First-principles data

optB88-vdW//rev-vdW-DF2 gives CHCHCHCHCH(ads) on Mo5Si3(110) with Si termination (remark: the same calculation in rev-vdW-DF2 missed its lab check) a ΔE_f [CH4(g)/H2(g) reference] of 4.87 eV.

r2SCAN+rVV10//rev-vdW-DF2 predicts that SiH3SiH2(ads) on N(CH3)2-precovered Mo(110) with a N(CH3)2 areal density of 4.5 × 10^14 cm⁻² (1.12 nm² cell) (remark: the same calculation in rev-vdW-DF2 missed its lab check on clean surfaces; the layer rearranges into a higher form than its reference, and a lower one may exist; an adsorbed state may be short-lived) has a ΔE_f [SiH4(g)/H2(g) reference] of -1.54 eV and a weakening of adsorption relative to the clean surface (positive if weaker) of 0.93 eV.

r2SCAN+rVV10//rev-vdW-DF2 gives cyclo-CH(O)CHCHCHCHCH adsorbed on Ru(0001) (remark: the same calculation in rev-vdW-DF2 missed its lab check) a formation energy taking H2O(g), CH4(g) and H2(g) as reference states of 5.22 eV.

optB88-vdW//rev-vdW-DF2 gives HCO on Cl/Rh(111) at an Cl precoverage of 6.0 atoms/nm² (1.01 nm² cell) (remark: the same calculation in rev-vdW-DF2 missed its lab check on clean surfaces) a formation energy taking CH4(g), H2O(g) and H2(g) as reference states of 1.44 eV.

r²SCAN gives an interstitial N2 molecule in amorphous In-Ga-Zn oxide (In:Ga:Zn = 5:1:3) (at a site beside a void where it rests at charge 0 as an N2 molecule, with N bonded to Zn at 2.18 Å, and N bonded to In at 2.53 Å, Fermi level at the conduction band minimum, against N2 gas) (remark: a learned potential made the glass; not checked against measurements; without dispersion; one site in one model) a defect formation energy E^f[X^q] for q = 0 of 1.34 eV.

DD-PBE0 predicts that Cl occupying the oxygen site in amorphous 3:1:1 In-Ga-Zn oxide (at an O site originally bonded to Ga at 1.85 Å, Ga at 1.95 Å, In at 2.16 Å, Fermi level at the conduction band minimum, against ½Cl2 and ½O2) (remark: a learned potential made the glass; not checked against measurements; one site in one model) has a defect formation energy E^f[X^q] for q = +1 of 1.04 eV and a defect formation energy E^f[X^q] for q = -1 of 3.60 eV.

rev-vdW-DF2 gives CHCHCCHCHC adsorbed on Ni(111) (remark: this method missed its lab check) a ΔE_f [CH4(g)/H2(g) reference] of 6.58 eV.

r2SCAN+rVV10//rev-vdW-DF2 predicts that AlH(CH3)2I on Al-terminated θ-CuAl2(001) (remark: the same calculation in rev-vdW-DF2 missed its lab check) has an E_f (vs. Al(s), CH4(g), HI(g), H2(g)) of -1.44 eV.